{"compound": "MgAu2Zn", "space_group": "P6_3/mmc, #194", "system": "197Au Mössbauer effect", "method": "r2SCAN", "nuclear quadrupole splitting of Au [mm/s]": -1.28, "main component V_zz of the EFG tensor at Au [×10²¹ V/m²]": -12.1, "asymmetry parameter of the electric field gradient at Au": 0.00}
{"compound": "AuAs2", "space_group": "Pa-3", "system": "197Au Mössbauer spectrum", "method": "r2SCAN", "nuclear quadrupole splitting of Au [mm/s]": -0.02}